Calculated properties

[r2SCAN] Ba4Au2AsP in P2/m: lattice constant a = 8.108 Å, b = 4.761 Å, cell parameter along the c axis = 8.250 Å
[PBEsol] YCu4 in Fmmm, Sc substituting for Y, 1 in 6: substitution energy E_sub = 0.11 eV